Calculated properties

We ran RPBE//r2SCAN+rVV10 on the etch step (*Ge)3Ge(NH2) + HCl(g) → (*Ge)2GeCl(NH2) + *GeH (HCl breaking the Ge-Ge back bond) on Ge(111) with every top Ge atom bearing a single H (in-plane supercell area: 1.25 nm2) (remark: r2SCAN+rVV10 missed its lab check on barriers; a higher saddle may lie on the way) and found that its energy barrier from the adsorbed state is 2.05 eV, its E_TS − E_separated reactants is 1.82 eV and its reverse reaction barrier is 0.92 eV.
We ran DFT (LDA) on Ba/Nb co-substituted Pca2₁ ZrO2 (Ba on 6.25% of cation sites, Nb on 12.5% of cation sites) (zero external stress, single Zr26Nb4Ba2O64 SQS cell, concerted ferroelectric switching by O migration across the cation layers via Pbcm) (remark: the same calculation in r2SCAN+rVV10 missed its lab check; real films switch at far lower fields) and found that its forward-switching intrinsic E_c, from the steepest gradient of the energy–polarization path is 12.8 MV/cm and its E_c,int from the path's maximum slope, backward direction is 14.4 MV/cm.
We ran ωB97X-D3(BJ) on the NbH3Cl2 + SiH4 → NbH4Cl + SiH3Cl TS (ligand exchange, gas phase) (reaction path with spin multiplicity 1) and found that its absolute frequency of the imaginary mode is 286 cm-1, its internuclear distance R(Nb–Si) of the additional bond between the two reactant fragments is 2.65 Å, its Nb-Si MBO (additional reactant–reactant bond) is 0.44, its internuclear distance R(Nb–H) of the additional bond between the two reactant fragments is 2.08 Å, its Nb-H MBO (additional reactant–reactant bond) is 0.21 and its Hirshfeld charge of the first reactant fragment is -0.10 e.
We ran CCSD(T)//ωB97X-D3(BJ) on the gas-phase protolysis Pt(CH3)(OH)(CO)2 + H2O → Pt(OH)2(CO)2 + CH4 (remark: the same calculation in ωB97M-V missed its lab check on transition metals' reaction enthalpies) and found that its 298 K reaction enthalpy is 9.3 kJ mol⁻¹.
We ran rev-vdW-DF2 on the band of the scissor of NH2 bonded to two Hf (3 modes per cell) at the reacting site before the step N-H* + HfCl4 → N-HfCl3* + HCl on m-HfO2(001), aminated, with bridging NH2 and bridging OH densities of 3.8 and 3.8 per nm² respectively (slab model with a cell area of 1.1 nm²) (remark: such values missed their lab check in r2SCAN+rVV10) and found that its intensity-weighted ⟨ν̃_harm⟩ is 1519 cm-1.
When interstitial K in ordered Ga0.125Al0.875N (#8) (alloy with ordered site occupancies) is calculated with DFT (r2SCAN) (remark: this charge state isn't settled), the shortest K–N bond length, q = +1 is 2.13 Å, the shortest K–N bond length, q = 0 is 2.14 Å and the shortest K–N bond length, q = -1 is 2.15 Å.
When a La-on-Hf substitution next to interstitial H in ordered Hf0.5Zr0.5O2 (#7) (polar orthorhombic phase, Hf and Zr in alternate (001) planes, charge -1, spin 1/2, about C1 symmetry, nucleus: Hf with 7 O at 2.07 to 2.20 Å, 3.39 Å from the atom with the most spin) is calculated with DD-PBE0 on HSE06 geometries (remark: hardly checked against measurements for such a metal; this charge is never the stable one; the isotropic part lacks core polarization), the A_iso(¹⁷⁷Hf) is -5.30 MHz and the axial part (A∥ − A_iso)/2 of the ¹⁷⁷Hf hyperfine tensor is 1.73 MHz.
When gaseous Cr(C2H4)(CO)5 (name: pentacarbonyl(ethylene)chromium) is calculated with r2SCAN-D4//ωB97X-D3(BJ) (remark: not checked against measurements), the EA_ad (anion is a loosely bound fragment complex) is 1.28 eV and the vertical detachment energy (VDE) of the anion as a loosely bound fragment complex is 2.63 eV.
When the exit-channel complex of the gas-phase MoHCl4 + AlH3 → MoH2Cl3 + AlH2Cl ligand exchange (multiplicity = 2) is calculated with PBE0-D3(BJ)//ωB97X-D3(BJ) (ωB97X-V for some structures) (remark: not checked against measurements), the enthalpy at 298 K with respect to the infinitely separated reactants is -248.2 kJ mol⁻¹.
When a C atom (in a molecule with no bond to the surface; bonded to H, 2 C and Ru; one of 5 alike) of intact adsorbed (2,4-dimethylpentadienyl)(ethylcyclopentadienyl)ruthenium on a-Al2O3 functionalized with OH at 7.2 groups/nm² (0.90 nm⁻² coverage) is calculated with r2SCAN ΔSCF on r2SCAN+rVV10 geometries (remark: not checked against measurements; one small patch, and a learned potential made the glass; the surface is metastable, as it has a lower form), the core-level C 1s binding-energy shift (relative to C bonded to H, 2 C and Ru in gaseous Ru(EtCp)(dmpd), a mean over 5 such atoms) is -0.22 eV, the initial-state part of the C 1s shift (relative to C bonded to H, 2 C and Ru in gaseous Ru(EtCp)(dmpd), a mean over 5 such atoms) is 0.42 eV and the final-state (screening) part of the C 1s shift (relative to C bonded to H, 2 C and Ru in gaseous Ru(EtCp)(dmpd), a mean over 5 such atoms) is -0.64 eV.
When Si at the Ir(111)/β-Si3N4(0001) coincidence interface (one solute atom per 1.60 nm², with Si3N4 strained 3.2% and 3.2% to fit a 25:3 surface-cell match at 30° rotation) is calculated with DFT (r2SCAN) (remark: this method missed its lab check; an idealized interface, with no sites tried inside the Si3N4; the fracture surfaces are metastable), the Rice-Wang change in work of separation per solute atom, solute on the Ir fracture surface (negative if embrittling) is 0.49 eV and the change in work of separation per unit area (solute on the Ir fracture surface) is 0.05 J/m^2.
When the step edge parallel to [001] between (110) terraces of metallic rhodium (#225) (non-reconstructed (320) vicinal slab, 1 ML step height, 6.7 Å terrace width) is calculated with DFT (PBEsol) (remark: rough, as it depends on the slab's thickness; such dipoles came out smaller than the few measured ones), the step dipole per period along the edge (positive values lower the work function) is 0.019 D.